(101) surface of α-cristobalite SiO2 with a single-silanol density of 4.9 nm⁻², surface O atom (bonded to H, and to Si of the adsorbate; accepting an H bond from O, donating an H bond to O; 0.8 Å above the adsorbate-free surface's top heavy atom) beside reacted SiCl2 (turned into Cl2HOSi (with OH from the slab, on Si)), 0.61 nm⁻² coverage
functional: r²SCAN ΔSCF on r²SCAN+rVV10 geometries
remark: its lab check passed, but had no case like this; other products may be lower
core-level O 1s binding energy (from the vacuum level of the adsorbate-free surface, calibrated to one measured line): 538.23 eV
core-level O 1s binding-energy shift (relative to the substrate's own line): 0.26 eV
initial-state part of the O 1s shift (relative to the substrate's own line): 0.19 eV
final-state (screening) part of the O 1s shift (relative to the substrate's own line): 0.07 eV

amorphous HfO2 with 6.7 OH groups/nm², surface O atom (bonded to H and Hf, and to Al of the adsorbate; donating an H bond to O; 1.1 Å below the adsorbate-free surface's top heavy atom) beside intact adsorbed AlMe2Cl, 0.84 nm⁻² coverage
functional: PBEsol ΔSCF on r²SCAN+rVV10 geometries
remark: its lab check passed, but had no case like this; one small patch, and a learned potential made the glass
core-level O 1s binding energy (from the vacuum level of the adsorbate-free surface, calibrated to one measured line): 536.14 eV
core-level O 1s binding-energy shift (relative to the substrate's own line): 1.62 eV

bare α-Al2O3(1-102)
functional: PBEsol ΔSCF on r²SCAN+rVV10 geometries
core-level O 1s binding energy (interior line, about 4 Å deep, from the vacuum level, calibrated to one measured line): 536.13 eV